Computed values

Within r²SCAN, YWN3 (yttrium tungsten nitride) [R3c] is found to have a formation energy per atom of -1.18 eV atom⁻¹.
Within r2SCAN+U fit to orders, TlCoCl3 (thallium cobalt trichloride) [R-3c] (transition: Néel) is found to have a Weiss constant from a fit to ordered spin states of -330 K, a spin-wave bandwidth (total-energy mapping method) of 48 meV and a spin-wave velocity v_sw from exchange constants fitted to different magnetic orders of 20.6 km s⁻¹.
ZrGeF6 [Fm-3m] was studied in HSE, where its cell volume per atom equals 19.3 Å3/atom.
Within r²SCAN, NaMoS2 (sodium molybdenum sulfide) [P-1] is found to have a formation energy per atom of -1.06 eV atom⁻¹.